Calculated properties

PBEsol on r2SCAN+rVV10 geometries predicts that a free-standing (011) slab of polar orthorhombic (Pca21) HfO2 with 8 cation layers (bulk P along [001], H2O surface density of 2 per 37 Å² on each of the two faces) (remark: not checked against measurements; sensitive to the arrangement of H) has a vacuum level (VL) offset of the +P face with respect to the −P face of -2.23 eV. PBEsol on r2SCAN+rVV10 geometries gives a free-standing (111) slab of polar orthorhombic (Pca21) Hf0.5Zr0.5O2 with 5 cation layers (c-axis polarization, alternating hafnium and zirconium planes, H2O uptake of 5 per 45 Å² per side) (remark: not checked against measurements; some molecules are loosely bound and turn easily; sensitive to the arrangement of H) a vacuum level (VL) offset of the +P face with respect to the −P face of -2.41 eV. r2SCAN+rVV10 gives a free-standing (111) slab of polar orthorhombic (Pca21) ZrO2 with 5 cation layers (spontaneous polarization along c, positive termination takes up 1 OH⁻ and negative termination 1 H⁺, both per 46 Å²) (remark: not checked against measurements; sensitive to the arrangement of H) a vacuum level (VL) offset of the +P face with respect to the −P face of 0.38 eV and a change in ionization potential relative to the bare film (from the bulk VBM, averaged over both surfaces) of -0.78 eV.